Simulation summary

With r2SCAN, we obtain for AcWO4Br [C2/m, #12] an n-type DOS effective mass of 1.8 m0, an effective DOS Nc (T = 300 K) of 6.1e+19 cm^-3, a gap to the next-higher conduction band of 0.19 eV, an effective mass (holes) of 1.5 m0, an effective hole mass for density of states calculations of 9.2 m0 and a Nv at 300 K of 7.1e+20 cm^-3.